{"formula": "BaSn3O4", "sg": "P-62c, No. 190", "case": "temperature: 300", "xc": "PET-MAD, anharmonic (SCPH), on a structure that the potential relaxed and DFT didn't", "lowest static frequency in the superlattice at 300 K by SCPH in a learned potential [cm⁻¹]": 30, "static frequency of the softest mode that doubles the cell at 300 K by SCPH in a learned potential [cm⁻¹]": 30, "static frequency of the lowest optical mode at Γ, if it's polar, at 300 K by SCPH in a learned potential [cm⁻¹]": 61, "anharmonicity σ, with zero-point motion, at 300 K by SCPH in a learned potential": 0.24, "vibrational free energy at 300 K by SCPH in a learned potential [meV per atom]": 1.4, "temperature from which it is stable by SCPH in a learned potential [K]": 0.0}
{"formula": "Y8HfTi3Sn4O28", "sg": "P2/m", "case": "temperature: 300", "xc": "PET-OMAD, anharmonic (SCPH), on a structure that the potential relaxed and DFT didn't", "lowest static frequency in the superlattice at 300 K by SCPH in a learned potential [cm⁻¹]": -27, "static frequency of the softest mode that doubles the cell at 300 K by SCPH in a learned potential [cm⁻¹]": -21, "static frequency of the lowest optical mode at Γ, if it's polar, at 300 K by SCPH in a learned potential [cm⁻¹]": -27, "anharmonicity σ, with zero-point motion, at 300 K by SCPH in a learned potential": 0.27, "anharmonicity σ, without zero-point motion, at 300 K by SCPH in a learned potential": 0.28}
{"formula": "Rh3SbTe", "sg": "Cmcm, No. 63", "case": "temperature: 300", "xc": "PET-OMat, anharmonic (SCPH), on a structure that the potential relaxed and DFT didn't", "lowest static frequency in the superlattice at 300 K by SCPH in a learned potential [cm⁻¹]": 12, "static frequency of the softest mode that doubles the cell at 300 K by SCPH in a learned potential [cm⁻¹]": 12, "anharmonicity σ, with zero-point motion, at 300 K by SCPH in a learned potential": 0.26, "vibrational free energy at 300 K by SCPH in a learned potential [meV per atom]": -37.4, "temperature from which it is stable by SCPH in a learned potential [K]": 60, "anharmonicity σ, without zero-point motion, at 300 K by SCPH in a learned potential": 0.25}